When monoclinic Sc3Ga2N5 (C2/m) is calculated with PBEsol, the hole mass (harmonic mean over directions) is 0.435 m_e.
We ran r²SCAN on tetragonal LuHf2TaO8 (I-4) (remark: doubtful) and found that its hole mass (harmonic mean over directions) is 1.986 m_e.
We ran PET-OMAD-S (machine-learned potential) on monoclinic Sn2HfGeAs4 (Cm) (remark: without LO-TO splitting) and found that its highest zone-center phonon is 273 cm⁻¹.
When monoclinic LiAsI4 (C2/m) is calculated with LDA, the hole mass (harmonic mean over directions) is 0.782 m_e.